Calculated properties

Compound	Case	Theory	Remark	E_seg vs. substitutional solute in bulk NiAl (E_seg < 0: segregation favored) [eV]
Cl substituting for Al at the Σ3 (111)[1-10] symmetric tilt grain boundary in NiAl with the CsCl structure	solute replacing Al at 1.8 Å from the GB plane, coverage of 1 atom per 0.57 nm²	r²SCAN	not checked against measurements	-1.01